interstitial Mo atom in a-SiO2 with an OH:Si ratio of 1:6, charge +3, Fermi level at mid-gap, mean over cells' lowest sites; PBEsol on r2SCAN geometries (remark: not checked against measurements; the glass is a bond-switching model; the glass settled further in some cells); E_sol vs. bulk Mo: 7.48 eV; E_sol (ref. free Mo atom): 0.36 eV
an extra In atom in amorphous SiO2 of ordinary density, built by bond switching, charge 0, mean over cells' lowest sites; HSE06 on r2SCAN geometries (remark: not checked against measurements; the glass is a bond-switching model); E_sol (ref. free In atom): 0.01 eV
an extra Al atom in amorphous MgSiO3, charge +3, Fermi level at mid-gap, mean over cells' lowest sites; r2SCAN+rVV10 on r2SCAN geometries (remark: not checked against measurements; a learned potential made the glass); E_sol vs. bulk Al: -2.60 eV; E_sol (ref. free Al atom): -6.34 eV
TaC (tantalum carbide) (Fm-3m), Pt interstitial; PBEsol on r2SCAN geometries (remark: not checked against measurements; it pushes an atom of C off its site); impurity formation energy of Pt with μ_Pt = E_bulk(Pt): 8.71 eV
TiAl3 (titanium trialuminide) (I4/mmm), Ga substitutional on Ti, rich limits set by the pure elements or spontaneous vacancies, ignoring other compounds; optB86b-vdW on r2SCAN geometries (remark: not checked against measurements); E_sol(Ga), Ti-rich, μ_Ga = E_bulk(Ga): 2.36 eV; E_sol(Ga), Al-rich, μ_Ga = E_bulk(Ga): 0.75 eV
NbN (niobium nitride) (P-6m2), Al substitutional on N; optB86b-vdW on r2SCAN geometries (remark: not checked against measurements); dissolution energy of Al with bulk Al and N2 as reference states: 8.72 eV
Mo (molybdenum) (Im-3m), B–vacancy complex, B next to 13 Mo, including the vacancy's formation, B taken from B2H6 with release of H2; PBEsol on rescaled r2SCAN geometries (remark: not checked against measurements); dissolution energy neglecting zero-point vibrations: 1.95 eV; energy of solution corrected for zero-point vibrations using r2SCAN frequencies: 1.55 eV
a-C:H with a hydrogen content of 36 at.% (simulation cell C96H54), one Ne atom, at one cell's lowest site, centred 2.38 Å from the nearest atom of the undisturbed glass, closest contact Ne to H 2.43 Å; PBE0-D3(BJ) on r2SCAN+rVV10 geometries (remark: not checked against measurements; the glass is a bond-switching model); dissolution energy (referenced to the free gas, negative if favorable): 0.04 eV
a-SiC:H with 42 at.% H (modeled as Si40C44H60), one HF molecule, at one cell's lowest site, centred 2.23 Å from the nearest atom of the undisturbed glass, closest contact H to H 1.45 Å; rev-vdW-DF2 on r2SCAN+rVV10 geometries (remark: not checked against measurements; the glass is a bond-switching model); dissolution energy (referenced to the free gas, negative if favorable): -0.38 eV
interstitial Ca in organosilicate glass (SiCOH) with CH2 making up a quarter of the inter-silicon bridges, charge 0, mean over cells' lowest sites; r²SCAN (remark: not checked against measurements; the glass is a bond-switching model); E_sol vs. bulk Ca: -0.11 eV; E_sol (ref. free Ca atom): -2.21 eV
TiSi2 (titanium disilicide) (Fddd), Pd interstitial; optB86b-vdW on r2SCAN geometries (remark: not checked against measurements); impurity formation energy of Pd with μ_Pd = E_bulk(Pd): 1.99 eV
NiAl (nickel monoaluminide) (Pm-3m), one B atom captured by the Ni monovacancy, B next to 8 Al and 6 Ni, including the vacancy's formation, B taken from α-rhombohedral B, removed Ni referred to the pure element; r2SCAN+rVV10 on rescaled r2SCAN geometries (remark: not checked against measurements); dissolution energy neglecting zero-point vibrations: 2.70 eV
FSG dielectric (SiOF) with [F] = 7 at.% (Si36F8O68), one HCl molecule, at one cell's lowest site, centred 2.9 Å from the nearest atom of the undisturbed glass, closest contact H to F 2.32 Å; r2SCAN+rVV10 (remark: not checked against measurements; the glass is a bond-switching model); dissolution energy (referenced to the free gas, negative if favorable): -0.42 eV; change in zero-point energy on dissolution: 0.03 eV
RuAl (ruthenium aluminide) (Pm-3m), one C atom captured by the Ru monovacancy, C next to 2 Al and 3 Ru, including the vacancy's formation, C taken from CH4 with release of H2, removed Ru referred to the pure element; PBEsol on rescaled r2SCAN geometries (remark: not checked against measurements; a site further from the vacancy may bind it more); dissolution energy neglecting zero-point vibrations: 4.34 eV; energy of solution corrected for zero-point vibrations using r2SCAN frequencies: 3.81 eV
CuAl2 (copper dialuminide) (I4/mcm), Pt substitutional on Cu, rich limits set by the pure elements or spontaneous vacancies, ignoring other compounds; optB86b-vdW on r2SCAN geometries (remark: not checked against measurements); E_sol(Pt), Cu-rich, μ_Pt = E_bulk(Pt): -1.68 eV; E_sol(Pt), Al-rich, μ_Pt = E_bulk(Pt): -2.16 eV
RhSi (Pnma), B trapped at a vacancy of Rh, B next to 3 Si and 2 Rh, including the vacancy's formation, B taken from α-rhombohedral B, removed Rh referred to the pure element; r2SCAN+rVV10 on rescaled r2SCAN geometries (remark: not checked against measurements); dissolution energy neglecting zero-point vibrations: 3.84 eV